Computed values

We ran HSEsol on La3SbSe3 (P213) and found that its calculated band gap is 1.20 eV. When lutetium oxide fluoride (Pnma) is calculated with HSE06, the calculated band gap is 7.22 eV.